Calculated properties

Q: What does r²SCAN give for Ni16V3Ti3Si7 (space group Fmm2, No. 42)?
A: The mass per unit volume is 7.07 g/cc, the signed distance to the hull of all other phases (positive above) is -3 meV per atom, the atomization energy per atom is 5.26 eV atom⁻¹ and the Fermi-level density of states is 0.66 per eV per atom.

Task: estimate the r²SCAN result for a (312)-oriented ordered Hf0.5Ti0.5Rh surface (space group I4/mmm, No. 139).
Answer: specific surface energy 1.85 J m⁻²

Q: What does r2SCAN+rVV10 give for Ti2O3(HF)(OH)F·2H2O (space group P-1, No. 2)?
A: The cell volume per atom is 9.2 Å³ per atom.

Task: estimate the r²SCAN result for a (102)-oriented IrRu surface (space group P4/nmm, No. 129) (slab: large).
Answer: r2SCAN-calculated nitrogen adsorption energy ΔE_N -1.40 eV, r2SCAN-calculated oxygen adsorption energy ΔE_O -0.63 eV and E_ads(N) − E_ads(O) (r2SCAN) -0.77 eV

Task: estimate the r2SCAN+rVV10 result for ZrCsTe2 (space group R-3m, No. 166).
Answer: shear elastic modulus 20 GPa and Young's modulus of elasticity 51 GPa

Task: estimate the r²SCAN result for a (110)-oriented Pb3Hg surface (space group Pm-3m, No. 221).
Answer: workfunction 3.99 eV

Q: What does r2SCAN+U give for Cu3Ba2O5 (space group Cmmm, No. 65)?
A: The formation enthalpy is -1.66 eV atom⁻¹.

Q: What does r²SCAN give for NbMgO3 (space group R3c, No. 161)?
A: The magnetic moment per atom is 0.20 Bohr magnetons per atom.

Task: estimate the HSE06, as a correction to r2SCAN+rVV10 result for a (22-1)-oriented ScBi2YO8 surface (space group C2/c, No. 15) (remark: about 1.2 eV less on a face of like energy; a learned potential puts a cut that couldn't be used 0.14 J/m² lower).
Answer: HSE06-calculated ionization energy (IE) 8.38 eV and HSE06 electron affinity of the most stable surface 5.96 eV

Q: What does r²SCAN give for ordered TiGe0.5Si1.5 (space group Pmma, No. 51)?
A: The bulk modulus is 130 GPa.

Task: estimate the r²SCAN result for a (10-10)-oriented AlCoMo4Ti2 surface (space group R-3m, No. 166).
Answer: specific surface energy 2.71 J m⁻²

Q: What does r²SCAN give for a (001)-oriented Pd5Fe4Lu6 surface (space group Cmmm, No. 65)?
A: The specific surface energy is 1.57 J m⁻².

Q: What does LDA give for Cu3Sb (space group P63/mmc) (compare: elements)?
A: The V0 (LDA) is 13.82 Å³ per atom and the energy of formation ΔEf (DFT-LDA) is 0.079 eV atom⁻¹.
Measurements on Cu3Sb (phase not stated) find a formation enthalpy of -2.5 kcal/mol (298 K).

Task: estimate the r2SCAN+rVV10 result for YTbLi2Te4 (space group Cm, No. 8).
Answer: formation enthalpy -1.50 eV atom⁻¹

Q: What does r2SCAN+rVV10 give for In2MgSiP4 (space group Pc, No. 7)?
A: The bulk modulus is 74 GPa.

Task: estimate the r2SCAN+rVV10 result for Zn7CdRh8Sb8 (space group R-3m, No. 166).
Answer: shear elastic modulus 47 GPa and Young's modulus of elasticity 122 GPa

Q: What does r2SCAN+rVV10 give for Ta4H3 (space group I-43d) (face: (1 0 0)) (remark: with most of the surface rearranged)?
A: The area-weighted mean surface energy from the Wulff construction is 2.44 J m⁻², the equilibrium morphology flatness is 1, the elongation of the Wulff shape is 1, the Wulff crystal sphericity is 0.96, the formation energy of a 5-nanometer particle is 0.000 eV atom⁻¹ and the proportion of the equilibrium crystal habit covered by {100} faces is 0.0 %.

Q: What does r²SCAN give for the (110) surface of Li2Zn2GaAlAs4 (space group I-42m)?
A: The specific surface energy is 0.63 J m⁻².

Q: What does r²SCAN give for NaSrP (space group F-43m)?
A: The bulk modulus is 35 GPa.

Q: What does r²SCAN give for RuGd2O6 (space group P2_12_12_1, No. 19)?
A: The theoretical energy band gap is 0.21 eV.

Q: What does r²SCAN give for Mo5Ti25N29 (space group P4/m, No. 83)?
A: The bulk modulus is 300 GPa.

Q: What does HSE06 give for ZnIn2SnP4 (space group I-42m)?
A: The theoretical smallest valence-to-conduction band separation at the same k-point is 1.46 eV and the theoretical Eg (with SOC) is 1.43 eV.

Task: estimate the r2SCAN+rVV10 result for As2Te3 (space group C2).
Answer: theoretical smallest valence-to-conduction band separation at the same k-point 0.58 eV
When As2Te3 (monoclinic, C2/m) is measured, the band gap is 1.0 eV (0 K).

Q: What does r²SCAN give for a (110)-oriented HfCa2O4 surface (space group P4_122, No. 91)?
A: The specific surface energy is 1.07 J m⁻².

Q: What does r²SCAN give for Al2RuCo (space group Fm-3m, No. 225)?
A: The shear elastic modulus is 127 GPa and the Young's modulus of elasticity is 310 GPa.

Q: What does HSE06 give for SnZnMgO4 (space group P4_122, No. 91)?
A: The magnetic moment per atom is 0.00 Bohr magnetons per atom.

Q: What does r²SCAN give for Co7CaSi3 (space group I4/mmm, No. 139)?
A: The mass per unit volume is 6.41 g/cc, the signed distance to the hull of all other phases (positive above) is 15 meV per atom, the atomization energy per atom is 4.79 eV atom⁻¹ and the Fermi-level density of states is 0.62 per eV per atom.

Task: estimate the r2SCAN+rVV10 result for Sn7Ca3Sr6Se16 (space group Pm-3n, No. 223).
Answer: theoretical energy band gap 0.38 eV

Task: estimate the r2SCAN+rVV10 result for AgSr2AsTe (space group P6_3/mmc, No. 194).
Answer: bulk modulus 48 GPa

Task: estimate the r²SCAN result for AlF3 (space group Pm-3m).
Answer: mass per unit volume 3.00 g/cc, signed distance to the hull of all other phases (positive above) 10 meV per atom and atomization energy per atom 5.42 eV atom⁻¹
In the lab, AlF3 (R-3c) shows a cohesive energy of 2067.5 kJ/mol (298 K, standard enthalpy of atomisation). In the lab, AlF3 (trigonal, R-3c) shows a density of 3.1 g/cm³.

Q: What does r²SCAN give for SnZn2CdLi2S6 (space group P-4, No. 81)?
A: The formation enthalpy is -0.97 eV atom⁻¹.

Q: What does r²SCAN give for a (116)-oriented surface of MgGeN2 (magnesium germanium nitride) (space group I-42d, No. 122) (remark: may be polar)?
A: The specific surface energy is 2.47 J m⁻².